hexagonal Cu4SrBa [No. 191] / SCAN / density of states within about 0.2 eV of the Fermi level 0.427 states/eV per atom
V6RhPd [Pm-3] / hybrid DFT (HSE06) / density of states within about 0.2 eV of the Fermi level 0.888 states/eV per atom
antiperovskite Mn4N [No. 221], +1.5% axial strain along [001] at fixed cross-section / r2SCAN+SOC / density of states within about 0.2 eV of the Fermi level 0.858 states/eV per atom / largest spin moment on one atom 3.906 μB / largest orbital moment on one atom, in size 0.004 μB; vs measured: unstrained Mn4N (antiperovskite, Pm-3m): ordered moment 3.53 μB (powder, for Mn, 300 K, corner site Mn(I), neutron diffraction)
rhombohedral Al3NiHf2 [No. 166] / DFT (r2SCAN) / density of states within about 0.2 eV of the Fermi level 0.726 states/eV per atom
orthorhombic NiRhYLa [No. 38] / r2SCAN+rVV10 / density of states within about 0.2 eV of the Fermi level 0.602 states/eV per atom / mean Fermi velocity 4.260 10⁵ m/s
rhombohedral Zn5SSe3Te [No. 160], in the unit cell of Sn5SSe3Te / DFT (PBEsol) / density of states within about 0.2 eV of the Fermi level 0.408 states/eV per atom
SrCu [R-3m], -3% uniaxial strain along [0001] / PBEsol+D3(BJ) / density of states within about 0.2 eV of the Fermi level 0.565 states/eV per atom / mean Fermi velocity 4.804 10⁵ m/s
tetragonal Ga2ZnRh3 [No. 123] / hybrid DFT (HSE06) / density of states within about 0.2 eV of the Fermi level 0.170 states/eV per atom / shear modulus (Hill average) 97.09 GPa / Young's modulus (Hill average) 251.5 GPa / elastic constant C11 326.2 GPa / elastic constant C12 151.7 GPa / elastic constant C13 142.4 GPa
tetragonal Al2CuNiRu [No. 107], +2.4% [110] uniaxial strain / LAK / density of states within about 0.2 eV of the Fermi level 0.431 states/eV per atom
orthorhombic PbSi3CGe3 [No. 38], (010) in-plane biaxial strain of +1.5% / TPSS / density of states within about 0.2 eV of the Fermi level 0.267 states/eV per atom
hexagonal close-packed Al, +1.6% [0001] uniaxial strain / DFT-LDA / density of states within about 0.2 eV of the Fermi level 0.408 states/eV per atom / mean Fermi velocity 15.15 10⁵ m/s / uniaxial stress, positive in tension 0.926 GPa
cubic GaPt2V [No. 225], in the unit cell of VNi2Ga / DFT-LDA / density of states within about 0.2 eV of the Fermi level 1.039 states/eV per atom / mean Fermi velocity 3.319 10⁵ m/s / largest spin moment on one atom 0.000 μB
tetragonal AgIn3Au2 [No. 115] / r2SCAN+SOC / density of states within about 0.2 eV of the Fermi level 0.348 states/eV per atom
Al3B2NAs4 [R3m], on the lattice of Ga3B2NAs4 / DFT (r2SCAN) / density of states within about 0.2 eV of the Fermi level 0.031 states/eV per atom
rhombohedral SnCdAsSb [No. 160], in the unit cell of ZnSnAsSb / r2SCAN+D3(BJ) / density of states within about 0.2 eV of the Fermi level 0.037 states/eV per atom
orthorhombic PtAuMoTa [No. 47], in the unit cell of TaMoRhPt / r2SCAN+rVV10 / density of states within about 0.2 eV of the Fermi level 0.907 states/eV per atom / mean Fermi velocity 3.670 10⁵ m/s